Simulation summary

Compound  Symmetry  System  Functional  Result
Pt5In  P-62m, No. 189  Ag_Pt defect (next to 2 In and 10 Pt), 1-in-30 replacement  DFT-PBEsol  near-Fermi-level density of states (DOS, window half-width ≈ 0.4 eV) 0.950 states/eV per atom
Rh2Pd  I4/mmm, No. 139  -  DFT-r2SCAN  near-Fermi-level density of states (DOS, window half-width ≈ 0.4 eV) 1.579 states/eV per atom
Nb3Mo3CoAl  R3, No. 146  N_i^{×} defect, 32-atom host supercell  DFT-r2SCAN  near-Fermi-level density of states (DOS, window half-width ≈ 0.4 eV) 0.783 states/eV per atom; spin polarisation near the Fermi level 3.91 %; total spin magnetic moment of the cell 7.74 Bohr magnetons; maximum site-projected spin moment 1.694 Bohr magnetons
Ag4CuIn  Cm  -  DFT-r2SCAN  near-Fermi-level density of states (DOS, window half-width ≈ 0.4 eV) 0.274 states/eV per atom
Ni3ZnAl2  P4/mmm, No. 123  -  r²SCAN+SOC  near-Fermi-level density of states (DOS, window half-width ≈ 0.4 eV) 0.491 states/eV per atom
LaRhPdGa2  I-4m2, No. 119  Ag_Pd defect, 1-in-5 replacement  DFT-PBEsol  near-Fermi-level density of states (DOS, window half-width ≈ 0.4 eV) 0.641 states/eV per atom
CoSn2  I4/mcm, No. 140  -  DFT (LDA)  near-Fermi-level density of states (DOS, window half-width ≈ 0.4 eV) 0.564 states/eV per atom
Co2AlSi2  P-3m1, No. 164  Ga_Co defect, 1-in-12 replacement  TM  near-Fermi-level density of states (DOS, window half-width ≈ 0.4 eV) 0.247 states/eV per atom
Ni2H  P-3m1, No. 164  C_i^{×} defect, 27-atom host supercell  OFR2  near-Fermi-level density of states (DOS, window half-width ≈ 0.4 eV) 1.048 states/eV per atom; total spin magnetic moment of the cell 0.002 Bohr magnetons; maximum site-projected spin moment 0.001 Bohr magnetons
VMo3Ru12  Imm2, No. 44  -  DFT-PBEsol  near-Fermi-level density of states (DOS, window half-width ≈ 0.4 eV) 1.051 states/eV per atom; isotropic shear modulus μ (Hill approximation) 171.2 GPa; Hill-averaged Young's modulus 436.3 GPa; highest Γ-point phonon frequency of the simulation cell 247.0 cm-1; mixing energy relative to VRu3 and MoRu3 in the P63/mmc structure 6.513 meV per atom; Poisson's ratio (Voigt–Reuss–Hill average) 0.274
ZrPd3Ge2  Pmc21  Bi substituting for Ge (next to 8 Pd and 1 Zr), 1 in 8  DFT-PBEsol  near-Fermi-level density of states (DOS, window half-width ≈ 0.4 eV) 0.567 states/eV per atom
Fe3Co4Si  I4/mmm, No. 139  V_Si^{×} defect, 32-atom host supercell  DFT-PBEsol  near-Fermi-level density of states (DOS, window half-width ≈ 0.4 eV) 0.711 states/eV per atom; spin polarisation near the Fermi level -45.64 %; total spin magnetic moment of the cell 55.19 Bohr magnetons; maximum site-projected spin moment 2.749 Bohr magnetons